Within DFT (PBEsol), Sc2AlN3 in P-3m1 (P-3m1 order with 33% unlike pairs) is found to have a cell volume per atom of 10.2 Å³ per atom.
Within MACE-MPA-0 (machine-learned potential), rhombohedral Ca3Ce3CdPb in R-3m is found to have a bulk elastic modulus of 30 GPa.